Calculated properties

With HSE06 hybrid DFT, we obtain for LaSnO in P4/nmm a V/N of 23.3 Å3/atom.

Calculations on PuI3 in Cmcm with rVV10 yield a V/N of 37.7 Å3/atom.